Calculations on triclinic AlVO<sub>3</sub> (P-1) with r2SCAN+U yield a 45 component of the elastic stiffness tensor in Voigt notation of -0.1 GPa, a 46 component of the elastic stiffness tensor in Voigt notation of 18.5 GPa and a 56 component of the elastic stiffness tensor in Voigt notation of -9.2 GPa.
With r2SCAN with spin–orbit coupling, we obtain for cubic Cd<sub>3</sub>ZnS<sub>4</sub> (P-43m) a r2SCAN gap with SOC of 1.72 eV.
With DFT-r2SCAN, we obtain for monoclinic Ti<sub>4</sub>Nb<sub>2</sub>In<sub>3</sub>C<sub>3</sub> (C2/c) an In 5p orbital occupancy per atom of 2.3, an E<sub>F</sub>-referenced center of mass of the occupied In 5p partial DOS of -3.06 eV, a C 2p orbital occupancy per atom of 3.3 and an E<sub>F</sub>-referenced center of mass of the occupied C 2p partial DOS of -4.06 eV.
With DFT-r2SCAN, we obtain for orthorhombic KAu<sub>4</sub>Sn<sub>6</sub> (Fddd) (remark: metallic, and in good metals electrons carry most of the heat) a bulk-to-shear modulus ratio of 2.60, a longitudinal elastic wave velocity (v<sub>l</sub>) of 3.19 km s⁻¹, a v<sub>t</sub> of 1.61 km s⁻¹, an average speed of sound of 1.81 km s⁻¹, a θ<sub>Debye</sub> of 185 K and a minimum lattice contribution to the thermal conductivity of 0.42 W m-1 K-1.
Calculations on Ti6Nb2V (C2/m) with DFT-r2SCAN yield a V/N of 17.3 Å^3/atom.
Calculations on tetragonal Zr<sub>6</sub>AgAu (I4/mmm) with DFT-r2SCAN yield a ħω_p (intraband, unscreened) of 3.25 eV, a smallest principal value of unscreened ħω_p of 2.83 eV, an energy of the lowest-lying plasmon of 14.17 eV, a LSPR quality factor −ε′/ε″ (λ = 633 nm) of 0.34, a solar absorptance at zero transmittance of 36 % and a visible transmittance T<sub>vis</sub> at a film thickness of 10 nm of 21 %.
With r2SCAN+rVV10, we obtain for GeSe2F5 (C2/m) a 44 component of the elastic stiffness tensor in Voigt notation of 19.3 GPa, a 55 component of the elastic stiffness tensor in Voigt notation of 13.3 GPa, a 66 component of the elastic stiffness tensor in Voigt notation of 18.0 GPa, a 15 component of the elastic stiffness tensor in Voigt notation of 1.4 GPa, a 25 component of the elastic stiffness tensor in Voigt notation of 11.4 GPa and a 35 component of the elastic stiffness tensor in Voigt notation of 15.1 GPa.
Calculations on C10H8CuN2O6V2 (P-1) with DFT-HSE06 yield a computed E<sub>g</sub>^dir of 3.46 eV.